Simulation summary

Calculations on the gas-phase dissociation GaCl2(OSiH3)⁺ → GaCl(OSiH3) + Cl⁺ with ωB97M-V//ωB97X-D3(BJ) (remark: not checked against measurements) yield an E_diss at 0 K of 6.81 eV. Calculations on the gas-phase dissociation HfO2⁺ → HfO + O⁺ with ωB97M-V//ωB97X-D3(BJ) (remark: not checked against measurements) yield an E_diss at 0 K of 10.06 eV. Calculations on the Mg(CF₃)⁺ + Cl dissociation pathway of isolated Mg(CF₃)Cl⁺ with ωB97M-V//ωB97X-D3(BJ) (remark: not checked against measurements) yield an E_diss at 0 K of 2.24 eV. Calculations on the reaction CFClBr₂⁺(g, rearranged) → CClBr₂⁺(g) + F(g) with ωB97M-V//ωB97X-D3(BJ) (remark: not checked against measurements) yield an E_diss at 0 K of 1.99 eV. Calculations on the gas-phase dissociation Te(NHMe)2⁺ → Te(NHMe) + NHMe⁺ (rearranged) with ωB97M-V//ωB97X-D3(BJ) (remark: not checked against measurements) yield an E_diss at 0 K of 0.52 eV. With ωB97M-V//ωB97X-D3(BJ), we obtain for the gas-phase dissociation CuCl(C2Me2)⁻ → CuCl⁻ + MeC≡CMe (C2Me2: 2-butyne) (remark: not checked against measurements) an E_diss at 0 K of 0.86 eV. Calculations on the gas-phase dissociation AlEt3⁻ → AlEt2⁻ + C2H5 with ωB97M-V//ωB97X-D3(BJ) (remark: not checked against measurements; the ion is at best metastable) yield an E_diss at 0 K of 2.25 eV. With ωB97M-V//ωB97X-D3(BJ), we obtain for the gas-phase dissociation AlH2(OH2)⁺ → AlH(OH2)⁺ + H (remark: not checked against measurements) an E_diss at 0 K of 3.57 eV. With ωB97M-V//ωB97X-D3(BJ), we obtain for the gas-phase dissociation GaMe2F⁻ → GaMe2 + F⁻ (remark: not checked against measurements) an E_diss at 0 K of 2.63 eV. Calculations on the gas-phase dissociation GeH2(iPr)⁺ → GeH(iPr) + H⁺ with ωB97M-V//ωB97X-D3(BJ) (remark: not checked against measurements) yield an E_diss at 0 K of 8.78 eV. With ωB97M-V//ωB97X-D3(BJ), we obtain for the dissociation of Sn(SH)⁺ into Sn⁺ and SH in the gas phase (remark: not checked against measurements) an E_diss at 0 K of 3.00 eV. With ωB97M-V//ωB97X-D3(BJ), we obtain for the gas-phase dissociation HfCp(NMe2)⁻ → HfCp⁻ + NMe2 (remark: not checked against measurements) an E_diss at 0 K of 3.89 eV. Calculations on F atom loss from gas-phase BiF₂⁻ to give BiF⁻ with ωB97M-V//ωB97X-D3(BJ) (remark: not checked against measurements; a ground state's spin is unsure) yield an E_diss at 0 K of 4.10 eV. Calculations on the loss of neutral Rh from gas-phase Rh(NO)⁺ to give NO⁺ with ωB97M-V//ωB97X-D3(BJ) (remark: not checked against measurements; unsure, as CCSD(T) disagrees; a ground state's spin is unsure; an atom's spin-orbit lowering may be too small) yield an E_diss at 0 K of 3.79 eV. Calculations on the gas-phase dissociation CoMe(CO)⁻ → Co(CO) + CH3⁻ with ωB97M-V//ωB97X-D3(BJ) (remark: not checked against measurements; the double hybrid and the other functionals disagree; spin-contaminated) yield an E_diss at 0 K of 3.79 eV. Calculations on the gas-phase dissociation Pd(acac)2⁻ → Pd(acac) + acac⁻ (acac: acetylacetonato) with ωB97M-V//ωB97X-D3(BJ) (remark: not checked against measurements) yield an E_diss at 0 K of 1.77 eV. Calculations on the gas-phase dissociation Si(OH)2(OEt)2⁺ → Si(OH)2(OEt)⁺ + OEt with ωB97M-V//ωB97X-D3(BJ) (remark: not checked against measurements; a structure keeps a stray imaginary mode) yield an E_diss at 0 K of 2.05 eV. With ωB97M-V//ωB97X-D3(BJ), we obtain for the gas-phase dissociation RuCpMe(CO)⁺ → RuMe(CO) + Cp⁺ (remark: not checked against measurements) an E_diss at 0 K of 4.90 eV. Calculations on the gas-phase dissociation MoO2Cl(OiPr)⁺ → MoO2Cl + OiPr⁺ (rearranged) with ωB97M-V//ωB97X-D3(BJ) (remark: not checked against measurements; the ion is at best metastable) yield an E_diss at 0 K of -0.47 eV. Calculations on the gas-phase dissociation TeH(OMe)⁻ → Te(OMe) + H⁻ with ωB97M-V//ωB97X-D3(BJ) (remark: not checked against measurements) yield an E_diss at 0 K of 2.56 eV. Calculations on the gas-phase dissociation TeO2Br⁻ → TeOBr⁻ + O with ωB97M-V//ωB97X-D3(BJ) (remark: not checked against measurements; a ground state's spin is unsure) yield an E_diss at 0 K of 4.45 eV. With ωB97M-V//ωB97X-D3(BJ), we obtain for the gas-phase fragmentation of CHI⁺ to H⁺ and neutral CI (remark: not checked against measurements) an E_diss at 0 K of 8.34 eV. With ωB97M-V//ωB97X-D3(BJ), we obtain for the gas-phase dissociation n-C5H12⁺ → nBu + CH3⁺ (parent molecule: pentane) (remark: not checked against measurements) an E_diss at 0 K of 3.51 eV. Calculations on the gas-phase dissociation MoO2(OiPr)⁻ → MoO2⁻ + OiPr with ωB97M-V//ωB97X-D3(BJ) (remark: not checked against measurements) yield an E_diss at 0 K of 4.32 eV. With ωB97M-V//ωB97X-D3(BJ), we obtain for the gas-phase dissociation C2H3Cl⁻ (in loosely held pieces) → CHCl + CH2⁻ (parent molecule: chloroethylene) (remark: not checked against measurements; a ground state's spin is unsure; the ion is at best metastable) an E_diss at 0 K of 6.23 eV. With ωB97M-V//ωB97X-D3(BJ), we obtain for the gas-phase dissociation SbH2F⁻ → SbHF⁻ + H (remark: not checked against measurements) an E_diss at 0 K of 1.70 eV. Calculations on the gas-phase dissociation CF3CH2CH3⁺ → CF3CH2CH2⁺ + H (parent molecule: 1,1,1-trifluoropropane) with ωB97M-V//ωB97X-D3(BJ) (remark: not checked against measurements) yield an E_diss at 0 K of 1.52 eV. Calculations on the gas-phase dissociation MeOH⁺ → OCH3 + H⁺ (parent molecule: methanol) with ωB97M-V//ωB97X-D3(BJ) (remark: not checked against measurements) yield an E_diss at 0 K of 7.20 eV. Calculations on the gas-phase dissociation AlH(iPr)⁺ → AlH + iPr⁺ with ωB97M-V//ωB97X-D3(BJ) (remark: not checked against measurements) yield an E_diss at 0 K of 2.31 eV. With ωB97M-V//ωB97X-D3(BJ), we obtain for the gas-phase dissociation GeMe2Br2⁺ → GeMeBr2 + CH3⁺ (remark: not checked against measurements) an E_diss at 0 K of 3.51 eV. With ωB97M-V//ωB97X-D3(BJ), we obtain for the gas-phase dissociation SiCpH3⁺ → SiCpH2 + H⁺ (remark: not checked against measurements) an E_diss at 0 K of 9.23 eV. With ωB97M-V//ωB97X-D3(BJ), we obtain for the unimolecular gas-phase decomposition of the rearranged CHClBr₂ monocation to CHBr₂ + Cl⁺ (remark: not checked against measurements) an E_diss at 0 K of 6.05 eV.